Calculated properties

| compound | symmetry | case | method | result |
|---|---|---|---|---|
| La2RuZn3 | R-3m | neutral ruthenium-site vacancy, 24 atoms per supercell | r2SCAN meta-GGA | D(E) averaged from about 0.4 eV below to about 0.4 eV above EF 0.721 states/eV per atom |
| Ti5Ru2C3 | R-3m | neutral ruthenium-site vacancy, 40 atoms per supercell | r2SCAN meta-GGA | D(E) averaged from about 0.4 eV below to about 0.4 eV above EF 0.502 states/eV per atom |
| TiIrAl5 | P4/mmm | neutral titanium-on-aluminum antisite defect (11-fold site), 28 atoms per supercell | MS-B86bl | D(E) averaged from about 0.4 eV below to about 0.4 eV above EF 0.435 states/eV per atom |
| BaGa4Al3 | P4/mmm | - | DFT (PBEsol) | D(E) averaged from about 0.4 eV below to about 0.4 eV above EF 0.298 states/eV per atom; Hill shear modulus 35.68 GPa; Young's modulus E in the Hill approximation 88.93 GPa; elastic constant C11 95.96 GPa; elastic constant C12 42.61 GPa; elastic constant C13 30.46 GPa |
| FeB-type TiSi | Pnma | Ag substituting for Si, 1 in 16 | HSE03+SOC | D(E) averaged from about 0.4 eV below to about 0.4 eV above EF 0.406 states/eV per atom |
| Ir3RhAl4 | I4/mmm | substitutional lead on the aluminum site, 1-in-16 replacement | r2SCAN+SOC | D(E) averaged from about 0.4 eV below to about 0.4 eV above EF 0.249 states/eV per atom |
| ordered ScP0.5Sb0.5 | P4/mmm | - | r2SCAN+SOC | D(E) averaged from about 0.4 eV below to about 0.4 eV above EF 0.129 states/eV per atom |
| Zr2VAl3 | R-3m | neutral vanadium-on-aluminum antisite defect, 24 atoms per supercell | r2SCAN meta-GGA | D(E) averaged from about 0.4 eV below to about 0.4 eV above EF 0.858 states/eV per atom |